DFT results

Crystal; Space group; System; Method; Remark; Result
orthorhombic cobalt nickel silicide (CoNi2Si6); Immm; -; PBEsol; -; average DOS within approximately ±0.2 eV of the Fermi level 0.148 states/eV per atom
AuCu2; P-3m1; -; PBE+D3(BJ); -; "average DOS within approximately ±0.2 eV of the Fermi level 0.288 states/eV per atom; Fermi-surface average of vF 10.68 10⁵ m/s"
(010) orthorhombic Ta3CN2 surface; Amm2; 18.3 Å thick film; PBEsol; -; average DOS within approximately ±0.2 eV of the Fermi level 0.357 states/eV per atom
Fe3Pd; Cmmm; (010) surface, 6.3 Å film; PBE; -; "average DOS within approximately ±0.2 eV of the Fermi level 0.926 states/eV per atom; spin polarization P close to the Fermi level -63.44 %; maximum local spin moment 2.896 μ_B"
(110) monoclinic NiCuSe2S2 surface; P2/m; 11.6 Å thick film; PBEsol; -; average DOS within approximately ±0.2 eV of the Fermi level 0.582 states/eV per atom
(110) cubic GeNiSi surface; F-43m; 5.9 Å thick film; PBE; -; average DOS within approximately ±0.2 eV of the Fermi level 0.556 states/eV per atom
rhombohedral Nb2CS2; R-3m; 2D form, 2L; vdW-DF-C09; -; average DOS within approximately ±0.2 eV of the Fermi level 0.305 states/eV per atom
monoclinic W3MoTe7Se; Pm; 2D form, layer number N = 1; PBE+D3(BJ); -; average DOS within approximately ±0.2 eV of the Fermi level 0.227 states/eV per atom
rhombohedral hafnium niobium carbide (Hf3NbC4); R-3m; (11-20) surface plane, 4.9 Å thick film; PBE; -; average DOS within approximately ±0.2 eV of the Fermi level 0.439 states/eV per atom
(001) monoclinic intermetallic W2Mo5 surface; C2/m; 15.5 Å thick film; r2SCAN; -; average DOS within approximately ±0.2 eV of the Fermi level 0.673 states/eV per atom
monoclinic HfZrSe3Te; Pm; -; PBE+D3(BJ); doubtful; average DOS within approximately ±0.2 eV of the Fermi level 0.146 states/eV per atom
trigonal intermetallic InAl2; P-3m1; -; PBE+D3(BJ); -; average DOS within approximately ±0.2 eV of the Fermi level 0.438 states/eV per atom
Pd; Fm-3m; -; LDA; -; "average DOS within approximately ±0.2 eV of the Fermi level 2.178 states/eV per atom; Fermi-surface average of vF 2.909 10⁵ m/s"
ThBiSe; P4/nmm; -; r2SCAN+rVV10; -; average DOS within approximately ±0.2 eV of the Fermi level 0.414 states/eV per atom
rhombohedral tungsten titanium carbide (WTi3C4); R-3m; (11-20) surface plane, 4.6 Å thick film; PBEsol; -; average DOS within approximately ±0.2 eV of the Fermi level 0.549 states/eV per atom
tetragonal Hf3CN2; I4/mmm; -; PBE; -; "average DOS within approximately ±0.2 eV of the Fermi level 0.245 states/eV per atom; G_VRH 180.1 GPa; isotropic Young's modulus in the Voigt–Reuss–Hill (VRH) scheme 436.7 GPa; elastic modulus C11 490.3 GPa; elastic modulus C12 172.5 GPa; elastic modulus C13 108.8 GPa"
(100) monoclinic intermetallic Fe2CoNi3 surface; C2; 8.1 Å thick film; PBE; -; "average DOS within approximately ±0.2 eV of the Fermi level 1.030 states/eV per atom; spin polarization P close to the Fermi level -72.51 %; maximum local spin moment 2.831 μ_B"
tetragonal cobalt nickel tin silicide (CoNiSnSi); P4mm; (110) surface plane, 6.8 Å thick film; LDA; -; average DOS within approximately ±0.2 eV of the Fermi level 0.680 states/eV per atom
(100) monoclinic Ni2GeSi surface; P21; 9.1 Å thick film; LDA; -; average DOS within approximately ±0.2 eV of the Fermi level 0.359 states/eV per atom
tetragonal vanadium titanium tantalum carbide (VTiTaC3); I4mm; -; PBE; -; average DOS within approximately ±0.2 eV of the Fermi level 0.432 states/eV per atom
monoclinic intermetallic CuAl6; C2/m; -; PBE; -; average DOS within approximately ±0.2 eV of the Fermi level 0.377 states/eV per atom
orthorhombic RuCuBC; Amm2; -; rev-vdW-DF2; -; "average DOS within approximately ±0.2 eV of the Fermi level 0.450 states/eV per atom; Fermi-surface average of vF 3.510 10⁵ m/s"
rhombohedral cobalt tin chloride (CoSnCl6); R3; -; LDA; -; "average DOS within approximately ±0.2 eV of the Fermi level 0.803 states/eV per atom; spin polarization P close to the Fermi level -99.80 %; maximum local spin moment 2.438 μ_B"
orthorhombic nickel silicide (NiSi); Pmmn; -; LDA; -; "average DOS within approximately ±0.2 eV of the Fermi level 0.288 states/eV per atom; Fermi-surface average of vF 5.863 10⁵ m/s"
(0001) D019 Ni3Sn surface; -; 10.5 Å thick film; PBE; doubtful; average DOS within approximately ±0.2 eV of the Fermi level 0.845 states/eV per atom
tantalum nickel boride (TaNiB2); -; thin film exposing the (001) face, ca. 8 Å thick, outermost nickel exchanged for iron; PBEsol; -; "average DOS within approximately ±0.2 eV of the Fermi level 0.481 states/eV per atom; spin polarization P close to the Fermi level 9.13 %; maximum local spin moment 1.354 μ_B"
lithium nickel phosphide (LiNiP); -; thin film exposing the (100) face, slab thickness of about 8 Å, indexed in the ordered cell, Li atoms nearest the surface replaced with Ga; PBE; -; average DOS within approximately ±0.2 eV of the Fermi level 0.610 states/eV per atom
(010) monoclinic intermetallic In3AuSn surface; Cm; 7.0 Å thick film; WC; -; average DOS within approximately ±0.2 eV of the Fermi level 0.398 states/eV per atom
trigonal cobalt aluminum silicide (Co2AlSi2); P-3m1; (11-20) surface plane, 5.8 Å thick film; PBE; -; average DOS within approximately ±0.2 eV of the Fermi level 0.586 states/eV per atom
cubic Sr; Im-3m; -; PW91; -; average DOS within approximately ±0.2 eV of the Fermi level 1.147 states/eV per atom
(110) Heusler TiFe2Sn surface; Fm-3m; 4.2 Å thick film; PBE; doubtful; average DOS within approximately ±0.2 eV of the Fermi level 1.580 states/eV per atom
PtTe; -; (10-10) film, about 7 Å thick, with S for the outermost Te; PBE; -; average DOS within approximately ±0.2 eV of the Fermi level 0.648 states/eV per atom